polar o-phase (Pca21) Hf₀.₅Zr₀.₅O₂ (011) film with 8 layers of metal ions and vacuum on both sides, polar axis c, Hf and Zr in alternate planes, at -3% biaxial strain, bare, faces named by its polarization as cut | PBEsol on r2SCAN+rVV10 geometries (remark: not checked against measurements; the film left that phase as it relaxed, and what it became depends on the search) | slab excess energy over the equally strained bulk, divided by the combined area of both faces: 1.157 J m-2 | ΔE vs. unstrained bulk m-phase (P21/c): 439.5 meV per cation | E_vac(P+ face) − E_vac(P− face): 0.00 eV
a free-standing (001) film of 2 cation layers cut from tetragonal (P42/nmc) HfO2, indexed on a 3.6 × 3.6 × 5.2 Å cell, with 2 × (O replaced by 2 F) on each face per 25 Å² cell | HSE06 on r2SCAN+rVV10 geometries (remark: not checked against measurements; the film left that phase as it relaxed, and what it became depends on the search) | area-normalized excess energy ΔE/2A (average of both faces, relative to the crystal and free HF and H₂O at 0 K): -1.387 J m-2 | energy measured from bulk monoclinic (P21/c) and reservoirs of free HF and H₂O at 0 K: -945.6 meV per cation | absolute vacuum-level difference between the two surfaces: 0.00 eV
polar o-phase (Pca21) ZrO₂ (001) film with 6 layers of metal ions and vacuum on both sides, polar axis c, with 1 HF taken up on each face per 27 Å² cell, faces named by its polarization as cut | PBEsol on r2SCAN+rVV10 geometries (remark: not checked against measurements; the film left that phase as it relaxed, and what it became depends on the search) | slab energy in excess of the bulk crystal and free HF at 0 K, divided by the total area of both surfaces: 0.039 J m-2 | ΔE vs. bulk m-phase (P21/c) and free HF at 0 K: 63.1 meV per cation